Calculations on the point defect Al_{Sn} in vacancy-ordered double perovskite cesium tin(IV) chloride in #225 (1 in 4) with r²SCAN (remark: doubtful: it includes the strain energy of another functional's geometry) yield a substitutional energy of -0.14 eV.
Calculations on the point defect Si_{Al} in RuCuAl4 in #97 (1 in 16) with optB88-vdW (remark: doubtful: it includes the strain energy of another functional's geometry) yield a substitutional energy of 0.54 eV.
With r²SCAN, we obtain for the point defect Sb_{Ge} in rutile germania (under -2% of biaxial strain in the (001) plane, 1 in 8) (remark: doubtful: it includes the strain energy of another functional's geometry) a substitutional energy of 2.92 eV.
With GGA-PBEsol, we obtain for the point defect Ga_{Cd} in CdIn2O4 (cadmium indate) in #141 (1 in 4) (remark: doubtful) a substitutional energy of -0.72 eV.
Calculations on the point defect Cl_{Te} (site 2 of 2) in ordered W0.75Mo0.25Se1.5Te0.5 in #156 (1 in 8) with MACE-MPA-0+D3(BJ) (machine-learned potential) yield a substitutional energy of -1.11 eV.
With PW91, we obtain for the point defect Bi_{Mn} in Rb2MnS2 in #72 (1 in 6) (remark: not the ground state; doubtful: it includes the strain energy of another functional's geometry) a substitutional energy of 2.21 eV.
Calculations on Ti substituting for Al in YInAlN3 in P3m1 (1 in 9) with GGA-PBE yield a substitutional energy of -0.61 eV.
Calculations on Si substituting for Al (site 2 of 2) in Zn3Al2SnO8 in Cm (1 in 4) with r²SCAN+SOC (remark: doubtful: it includes the strain energy of another functional's geometry) yield a substitutional energy of 2.86 eV.